DFT results

compound; symmetry; method; result; measured
trigonal Ni8AuInSn2 intermetallic; P3m1, #156; MACE-MPA-0 (machine-learned potential); lowest Γ-point phonon frequency excluding acoustic modes (imaginary reported as negative) 33.11 cm⁻¹; -
orthorhombic MnSe2 (manganese selenide); Cmmm, #65; HSE06 hybrid DFT; "N(E) within ~0.2 eV of EF 0.550 states/eV per atom; maximum spin magnetic moment on a single atom 3.775 Bohr magnetons"; MnSe2 (pyrite, Pa-3): ordered moment = 5 μB (for Mn)